Calculated properties

rev-vdW-DF2//r²SCAN+rVV10 run on AlN(10-10), with one NH2 on each top Al and one H on each top N, after adsorbing 1.1 HCl per nm², reaction HCl(g) → HCl(surface, split or whole), 0.93 nm² cell (remark: not checked against measurements) finished: mean reaction energy (from zero up to this coverage) = -1.48 eV
rev-vdW-DF2//r²SCAN+rVV10 run on amorphous Si3N4 with 4.3 NH2 and 4.3 NH per 100 Å² of surface, reaction RuO4 → RuO4* (in which the surface's Si-N bond parts) at a full inhibitor layer of HCOOH (bound by HCOOH + NH2* → CHO2* + NH3; 4.3 per nm²), less one molecule per cell,, 1.16 nm² cell (remark: not checked against measurements; its edge-sharing tetrahedra may be unusually reactive; one patch of a glass that a learned potential made; other bonds change too; the slab has a lower form) finished: reaction energy (from the separated reactants to the adsorbed products) = 0.63 eV